Calculated properties

[r²SCAN with HSE06 band edges] laurite (RuS₂), fluorine substituting for sulfur: zero phonon line (hole capture at charge 0) = 1.20 eV, relaxation energy (hole capture at charge 0) = 0.18 eV, mean phonon energy (hole capture at charge 0) = 35 meV, lower bound on the Huang Rhys factor (hole capture at charge 0) = 5.2, classical barrier to nonradiative capture (hole capture at charge 0) = 1.44 eV, emission peak if radiative (hole capture at charge 0) = 1.02 eV
[r²SCAN+rVV10 with HSE06 band edges] Ba₅Se₄S [Immm, #71], nitrogen substituting for selenium, 4j site at (0.5, 0, 0.1): zero phonon line (hole capture at charge -1) = 1.73 eV, relaxation energy (hole capture at charge -1) = 0.61 eV, mean phonon energy (hole capture at charge -1) = 15 meV, lower bound on the Huang Rhys factor (hole capture at charge -1) = 39.4, classical barrier to nonradiative capture (hole capture at charge -1) = 0.52 eV, emission peak if radiative (hole capture at charge -1) = 1.12 eV